Computed values

crystal, symmetry, case, theory, remark, result
ClKO3, R3m, -, DFT-PBE, -, hole conductivity effective mass (directional harmonic mean) 3.687 m_0
HfO8SiTiZr, P2, +2% equibiaxial strain in (100), DFT (LDA), doubtful, hole conductivity effective mass (directional harmonic mean) 3.155 m_0
BaSr2Ti3O9, Cmmm, -, DFT-r2SCAN, doubtful, hole conductivity effective mass (directional harmonic mean) 1.169 m_0
ordered Ga0.875Al0.125N, Cm, "under uniaxial strain of -1.5% in the [010] direction, other dimensions fixed", DFT-PBE, -, "hole conductivity effective mass (directional harmonic mean) 0.474 m_0; strain energy 2.836 meV atom⁻¹; uniaxial stress (+ tensile, − compressive) -5.100 GPa"